Computed values

According to PBEsol, V_B^0 (next to 6 Ir) in Pu2Ir3Rh3B4 (P6/mmm) (24-atom cell) has a density of states within about 0.4 eV of the Fermi level of 1.082 states/eV per atom, a spin polarisation near the Fermi level of 73.26 %, a net spin moment of the cell of 20.68 μB and a largest spin moment on one atom of 4.828 μB.

At the r²SCAN level, Li_Pd (site 2 of 3) in Mg2Pd3Sn2 (R3m) (1 in 12) shows a density of states within about 0.4 eV of the Fermi level of 0.364 states/eV per atom.